First-principles data

norsethite BaMgC2O6 [R-3m], temperature: 1620
functional: PET-MAD corrected by r2SCAN, by classical dynamics
mean CLTE, 300 K to 1620 K (MD, DFT-corrected potential): 20.3 ppm/K